DFT results

ωB97X-D3(BJ) predicts that gaseous SnCl(OH)⁻ (doublet, anion of: chloro(hydroxo)tin) has a Sn–Cl separation of 2.522 angstrom, a Sn–O separation of 2.052 angstrom and a Cl–Sn–O angle of 91 degrees.
PBE0-D3(BJ) gives gaseous SnCl4(PH3) a d_Sn-Cl (central atom-ligand bond) of 2.323 angstrom, a d_Sn-P (central atom-ligand bond) of 2.870 angstrom, an IAO atomic charge at the Sn centre of 1.23 e and a Q_Bader of the central Sn of 2.06 e.
ωB97X-D3(BJ) gives the saddle point for the gas-phase SnCl4 + SiH2Cl2 → SnHCl3 + SiHCl3 ligand-exchange reaction (singlet path) a length of the breaking Sn–Cl bond of 2.49 angstrom, a bond order (Mayer) of the Sn–Cl bond undergoing cleavage of 0.57, a length of the breaking Si–H bond of 1.64 angstrom, a bond order (Mayer) of the Si–H bond undergoing cleavage of 0.50, a Sn-H distance (forming bond) of 1.87 angstrom and a MBO of the forming Sn–H bond of 0.44.
ωB97X-D3(BJ) predicts that the transition state of the gas-phase insertion SnCl4 + SiCl2 → Sn(SiCl3)Cl3 (singlet path) has a length of the breaking Sn–Cl bond of 2.41 angstrom, a bond order (Mayer) of the Sn–Cl bond undergoing cleavage of 0.73, a Sn-Si distance (forming bond) of 2.74 angstrom, a MBO of the forming Sn–Si bond of 0.57, a Si-Cl distance (forming bond) of 2.72 angstrom and a MBO of the forming Si–Cl bond of 0.38.
ωB97X-D3(BJ) gives gaseous SnCl2(OtBu)⁺ (singlet, cation of: (tert-butoxo)dichlorotin) (remark: the ion is at best metastable) a distance from the tin centre to a ligand chlorine atom of 2.231 angstrom, a Sn–O separation of 1.875 angstrom, an angle subtended at Sn by two Cl atoms of 116 degrees, a smallest chlorine–tin–oxygen angle of 115 degrees and a ∠(Cl–Sn–O)_max of 129 degrees.